Calculated properties

1. BaAlBO₆C [R3c]: DFT-PBE calculated density 3.93 g/cm3, decomposition energy (negative if stable) 55 meV/atom, E_coh 6.26 eV per atom
2. copper chromium tin selenide CuCrSnSe₄ [Imma]: DFT-r2SCAN calculated density 5.91 g/cm3, decomposition energy (negative if stable) -19 meV/atom, E_coh 3.54 eV per atom [experimental value: CuCrSnSe4 (cubic, Fd-3m): density 5.94 g/cm³ (experimental density)]
3. Na₂Sr(OH)₂S·6H₂O [Pm]: r²SCAN+rVV10 calculated density 2.09 g/cm3, decomposition energy (negative if stable) 47 meV/atom, E_coh 3.67 eV per atom
4. TaYKRbO₅ [P4/nmm]: DFT-r2SCAN calculated density 5.37 g/cm3, decomposition energy (negative if stable) 17 meV/atom, E_coh 6.03 eV per atom
5. Na₂SrO₄ [I4̄2d]: DFT-r2SCAN calculated density 3.20 g/cm3, E_coh 3.70 eV per atom
6. sodium magnesium aluminum fluoride NaMgAlF₆ [Cm]: DFT-r2SCAN calculated density 3.03 g/cm3, E_coh 4.97 eV per atom
7. CaGeO₆H₆ [R3]: r²SCAN+rVV10 calculated density 2.97 g/cm3, decomposition energy (negative if stable) 13 meV/atom, E_coh 4.27 eV per atom
8. BaB2Se6 [Cmce]: DFT-r2SCAN calculated density 4.55 g/cm3, decomposition energy (negative if stable) 4 meV/atom, E_coh 3.98 eV per atom
9. LaTlO₂Cl₂ [P4mm]: r²SCAN+rVV10 calculated density 6.79 g/cm3, decomposition energy (negative if stable) 121 meV/atom, E_coh 4.60 eV per atom
10. YPd2In [Fm-3m]: DFT-r2SCAN calculated density 8.99 g/cm3, E_coh 4.55 eV per atom, DOS at the Fermi level 0.48 per eV per atom
11. manganese protactinium oxide MnPa₂O₆ [C2/c]: PBE+U calculated density 8.80 g/cm3
12. Na3AgBi2O6 [C2]: DFT-r2SCAN calculated density 6.99 g/cm3, decomposition energy (negative if stable) 20 meV/atom, E_coh 3.60 eV per atom
13. Mg(OH)₂·H₂O [P1]: r²SCAN+D3 calculated density 2.24 g/cm3, decomposition energy (negative if stable) 81 meV/atom
14. potassium silver telluride KAgTe [I4₁/amd]: DFT-PBE calculated density 3.11 g/cm3, decomposition energy (negative if stable) 81 meV/atom, E_coh 2.52 eV per atom
15. intermetallic ZrRhSn [P6̄2c]: DFT-r2SCAN calculated density 9.12 g/cm3, decomposition energy (negative if stable) -32 meV/atom, E_coh 5.64 eV per atom, DOS at the Fermi level 0.40 per eV per atom
16. rhodium iridium oxide RhIrO₄ [P2₁/c]: DFT-r2SCAN calculated density 9.47 g/cm3, decomposition energy (negative if stable) 6 meV/atom, E_coh 4.96 eV per atom, DOS at the Fermi level 0.52 per eV per atom
17. BSF [Amm2]: rev-vdW-DF2 calculated density 1.96 g/cm3, decomposition energy (negative if stable) 51 meV/atom
18. orthorhombic Ca₂Ge: DFT-r2SCAN calculated density 3.04 g/cm3, decomposition energy (negative if stable) -74 meV/atom, E_coh 3.41 eV per atom
19. lithium silver copper selenide LiAgCu₂Se₂ [P4mm]: DFT-r2SCAN calculated density 6.55 g/cm3, E_coh 3.30 eV per atom, DOS at the Fermi level 0.012 per eV per atom
20. cesium gallium chloride CsGaCl₄ [I4̄]: r²SCAN+rVV10 calculated density 3.25 g/cm3, decomposition energy (negative if stable) -75 meV/atom, E_coh 3.36 eV per atom
21. Na2S [I41/acd]: DFT-r2SCAN calculated density 1.98 g/cm3, E_coh 2.89 eV per atom [experimental value: Na2S (Fm-3m): cohesive energy 208 kcal/mol, or 3.01 eV per atom (298 K); Na2S (cubic, Fm-3m): density 1.856 g/cm³ (287 K)]
22. bismuth palladium oxide BiPdO₃ [Cmcm]: r²SCAN+rVV10 calculated density 9.65 g/cm3, decomposition energy (negative if stable) 122 meV/atom, E_coh 3.99 eV per atom, DOS at the Fermi level 0.28 per eV per atom
23. FeB3O6 [P63/mmc]: r²SCAN+U calculated density 2.42 g/cm3, decomposition energy (negative if stable) 81 meV/atom
24. CrSbTe3 [Pnma]: r²SCAN+rVV10 calculated density 6.32 g/cm3, E_coh 3.10 eV per atom
25. cesium ytterbium iodide CsYbI₃ [Pnma]: DFT-r2SCAN calculated density 4.98 g/cm3, decomposition energy (negative if stable) -2 meV/atom, E_coh 3.08 eV per atom
26. intermetallic EuAu₂ [P6/mmm]: DFT-PBE calculated density 12.36 g/cm3, decomposition energy (negative if stable) 7 meV/atom, E_coh 3.44 eV per atom, DOS at the Fermi level 0.52 per eV per atom
27. cobalt chromium oxide CoCr₂O₇ [C2]: r²SCAN+U calculated density 3.38 g/cm3, decomposition energy (negative if stable) 16 meV/atom
28. GeTa₂O₇ [C2]: DFT-PBE calculated density 6.97 g/cm3, decomposition energy (negative if stable) 30 meV/atom, E_coh 6.62 eV per atom
29. ordered Zr₀.₅Ti₀.₅Se [P6̄m2]: DFT-r2SCAN calculated density 6.61 g/cm3, decomposition energy (negative if stable) 12 meV/atom, E_coh 5.26 eV per atom, DOS at the Fermi level 0.12 per eV per atom
30. lutetium zirconium nickel hydride LuZrNi₂H₆ [Amm2]: DFT-r2SCAN calculated density 7.89 g/cm3, decomposition energy (negative if stable) 6 meV/atom, E_coh 3.85 eV per atom, DOS at the Fermi level 0.31 per eV per atom
31. cesium hafnium telluride Cs₂HfTe₃ [C2/m]: DFT-PBE calculated density 4.45 g/cm3, E_coh 3.52 eV per atom
32. vanadium oxide VO [P6̄m2]: r²SCAN+U calculated density 5.52 g/cm3, decomposition energy (negative if stable) 53 meV/atom [experimental value: VO (Fm-3m): density 5.76 g/cm³ (288 to 298 K)]